Simulation summary

HSEsol gives a neutral niobium-site vacancy (site 1 of 5) in Nb₁₄TaSb (space group #123) (simulation box of 32 atoms) a near-Fermi-level density of states (DOS, window half-width ≈ 0.4 eV) of 0.850 states/eV per atom.
DFT-r2SCAN gives Co₆TiTa (space group #65) (remark: doubtful) a near-Fermi-level density of states (DOS, window half-width ≈ 0.4 eV) of 0.812 states/eV per atom, a spin polarization near the Fermi level of -65.77 %, a maximum site-projected spin moment of 1.490 μ_B and a TiCo₃–TaCo₃ mixing energy (I4/mmm endmembers as reference) of 2.679 meV atom⁻¹.